Calculated properties

gas-phase dissociation Zn(NEt2)⁻ → Zn + NEt2⁻ by ωB97M-V//ωB97X-D3(BJ) (remark: not checked against measurements) → ΔE_diss(0 K) 1.07 eV
TaFCl2⁻ formation by gas-phase elimination of atomic F from TaF2Cl2⁻ by ωB97M-V//ωB97X-D3(BJ) (remark: not checked against measurements) → ΔE_diss(0 K) 6.66 eV
TeH⁻ formation by gas-phase elimination of atomic Cl from TeHCl⁻ by ωB97M-V//ωB97X-D3(BJ) (remark: not checked against measurements) → ΔE_diss(0 K) 2.20 eV
the gas-phase dissociation Ti(SiMe3)Cl3⁻ → TiCl3 + SiMe3⁻ by ωB97M-V//ωB97X-D3(BJ) (remark: not checked against measurements) → ΔE_diss(0 K) 3.38 eV
the gas-phase dissociation CrO2Br2⁺ (rearranged) → CrO2Br⁺ + Br by ωB97M-V//ωB97X-D3(BJ) (remark: not checked against measurements; unsure, as CCSD(T) disagrees; the double hybrid and the other functionals disagree; a ground state's spin is unsure) → ΔE_diss(0 K) 2.06 eV
the gas-phase dissociation SiEt(OMe)⁺ → SiEt⁺ + OCH3 by ωB97M-V//ωB97X-D3(BJ) (remark: not checked against measurements) → ΔE_diss(0 K) 3.53 eV
the gas-phase dissociation HfCl4(NMe3)⁺ (in loosely held pieces) → HfCl3(NMe3) + Cl⁺ by ωB97M-V//ωB97X-D3(BJ) (remark: not checked against measurements) → ΔE_diss(0 K) 9.59 eV
loss of O⁺ from gas-phase VO(NH2)⁺ leaving neutral V(NH2) by ωB97M-V//ωB97X-D3(BJ) (remark: not checked against measurements) → ΔE_diss(0 K) 12.43 eV
the gas-phase dissociation GaCl2(Me-amd)⁻ (rearranged) → GaCl2 + Me-amd⁻, Me-amd: N,N'-dimethylacetamidinato by ωB97M-V//ωB97X-D3(BJ) (remark: not checked against measurements) → ΔE_diss(0 K) 2.82 eV
gas-phase dissociation AlMe3(AsH3)⁻ (in loosely held pieces) → AlMe2(AsH3)⁻ + CH3 by ωB97M-V//ωB97X-D3(BJ) (remark: not checked against measurements) → ΔE_diss(0 K) 3.32 eV
gas-phase dissociation Hf(MeCp)(NMe2)3⁺ → Hf(MeCp)(NMe2)2⁺ + NMe2 by ωB97M-V//ωB97X-D3(BJ) (remark: not checked against measurements) → ΔE_diss(0 K) 2.37 eV
gas-phase bond cleavage in TaH2⁻ yielding TaH + H⁻ by ωB97M-V//ωB97X-D3(BJ) (remark: not checked against measurements; a ground state's spin is unsure) → ΔE_diss(0 K) 2.87 eV
gas-phase dissociation LaCl3(NHMe2)⁺ (in loosely held pieces) → LaCl2(NHMe2)⁺ + Cl by ωB97M-V//ωB97X-D3(BJ) (remark: not checked against measurements) → ΔE_diss(0 K) 1.83 eV
gas-phase dissociation AlH(NEt2)⁺ → AlH⁺ + NEt2 by ωB97M-V//ωB97X-D3(BJ) (remark: not checked against measurements) → ΔE_diss(0 K) 4.53 eV
loss of F⁺ from gas-phase CF3CHF⁺ leaving neutral C2HF3, parent molecule: 1,2,2,2-tetrafluoroethyl radical by ωB97M-V//ωB97X-D3(BJ) (remark: not checked against measurements) → ΔE_diss(0 K) 10.78 eV
TiCl3(OH)⁺ → TiCl3⁺ + OH (gas phase) by ωB97M-V//ωB97X-D3(BJ) (remark: not checked against measurements) → ΔE_diss(0 K) 2.42 eV
fragmentation of gaseous MoF2Cl4⁺ to MoF2Cl3⁺ and a neutral Cl atom by ωB97M-V//ωB97X-D3(BJ) (remark: not checked against measurements) → ΔE_diss(0 K) 0.46 eV
gas-phase dissociation ZnMe(NSi2H6)⁺ → Zn(NSi2H6)⁺ + CH3 by ωB97M-V//ωB97X-D3(BJ) (remark: not checked against measurements) → ΔE_diss(0 K) 2.71 eV
the gas-phase dissociation GeH(NH2)2⁺ → Ge(NH2)2⁺ + H by ωB97M-V//ωB97X-D3(BJ) (remark: not checked against measurements) → ΔE_diss(0 K) 3.55 eV
gas-phase dissociation PGMEA⁺ (rearranged) → CH3OCH2CH(O)CH3⁺ (rearranged) + CH3CO, parent molecule: 1-methoxy-2-propyl acetate by ωB97M-V//ωB97X-D3(BJ) (remark: not checked against measurements) → ΔE_diss(0 K) 1.52 eV
gas-phase dissociation HfCl4(py)⁻ → HfCl4⁻ + pyridine, py: pyridine by ωB97M-V//ωB97X-D3(BJ) (remark: not checked against measurements) → ΔE_diss(0 K) 1.29 eV
gas-phase dissociation Al(EtCp)Me2⁺ → Al(EtCp)Me⁺ + CH3 by ωB97M-V//ωB97X-D3(BJ) (remark: not checked against measurements) → ΔE_diss(0 K) 0.57 eV
gas-phase dissociation SnCl3(OPh)⁻ → SnCl3 + OPh⁻ by ωB97M-V//ωB97X-D3(BJ) (remark: not checked against measurements) → ΔE_diss(0 K) 2.57 eV
gas-phase dissociation AlCpCl2⁺ → AlCl2⁺ + Cp by ωB97M-V//ωB97X-D3(BJ) (remark: not checked against measurements) → ΔE_diss(0 K) 2.35 eV